Calculated properties

tetragonal AuPtLaSi2 (space group P4/nmm), (1 0 0) surface plane, 8.6 Å thick; DFT-PBEsol; E_surf 1.5 J m⁻²
tetragonal W2B (space group I4/mcm), Ga_B center, 1 of 8 replaced; DFT-r2SCAN; D(E) averaged from about 0.4 eV below to about 0.4 eV above EF 0.514 states/eV per atom
monoclinic Al2Ga2AgCu3Te8 (space group C2); GAM (remark: doubtful: it includes the strain energy of another functional's geometry); E_form -0.1 eV atom⁻¹
Zr2TiS6 (space group P-3m1), neutral S vacancy (site 1 of 3), 36-atom cell; r²SCAN+D3(BJ); mean outward relaxation of the nearest neighbours around the defect 0.290 angstrom; max. displacement of host atoms 0.295 angstrom
tetragonal MnIrO4 (space group I4_1md), neutral O_i center, 24-site supercell; r²SCAN+rVV10; net spin magnetic moment per cell 0.000 Bohr magnetons; maximum local spin moment 2.525 Bohr magnetons
Cs5Nb2S4Br9 (space group Immm), neutral Nb-on-Br antisite (site 1 of 3), 40-atom cell, from the pure elements; MACE-MPA-0 (machine-learned potential); defect formation enthalpy ΔHf 8.5 eV
ZnTi2Ge3, (110) thin film, around 8 Å in thickness, indices relative to the ordered structure's axes; DFT-HSE06; work function 4.2 eV
BaRh2In (space group R-3m), (10-10) surface, 8.0 Å film; DFT-PBEsol; D(E) averaged from about 0.2 eV below to about 0.2 eV above EF 0.702 states/eV per atom